tantalum silicide (TaSi) [Cm] by DFT (r2SCAN) → net spin moment 0.00 μB per atom
Ni2WO5 [C2/m] by r2SCAN+U → net spin moment 0.25 μB per atom
Ti₂OSe₂ [P3̄m1] by r2SCAN+rVV10 (remark: the magnetic order is undecided) → net spin moment 0.00 μB per atom
Zr₂O₄(CO₂) [P1̄] by r2SCAN+rVV10 → net spin moment 0.00 μB per atom
Hg2AsBr [I-42d] by r2SCAN+rVV10 → net spin moment 0.00 μB per atom
SrMn₂GaAsO₃ [I4mm] by DFT (r2SCAN) → net spin moment 0.00 μB per atom
Mn₄Ni₇Zn intermetallic [P4/mmm] by DFT (r2SCAN) → net spin moment 0.49 μB per atom
zirconium selenide (Zr₃Se₅) [R3̄m] by r2SCAN+rVV10 → net spin moment 0.00 μB per atom
AlMo3N5 [C2/m] by DFT (r2SCAN) → net spin moment 0.00 μB per atom
strontium indium tungsten telluride (SrIn₂WTe₆) [P1] by DFT (r2SCAN) → net spin moment 0.00 μB per atom
CoInSn₂ intermetallic [Cm] by DFT (r2SCAN) → net spin moment 0.00 μB per atom
magnesium tungsten hydride (Mg₃W₂H₁₈) [P3̄] by r2SCANh → net spin moment 0.00 μB per atom
chromium tantalum nitride (CrTa₁₁N₁₂) [P6̄2m] by DFT (r2SCAN) → net spin moment 0.00 μB per atom
barium nickel nitride (BaNiN) [Pnma] by DFT (PBEsol) → net spin moment 0.00 μB per atom
LaAlGeS₅ [P2₁/c] by r2SCAN+rVV10 → net spin moment 0.00 μB per atom
lanthanum iron silicide (LaFeSi₂) [Cmcm] by DFT (r2SCAN) → net spin moment 0.00 μB per atom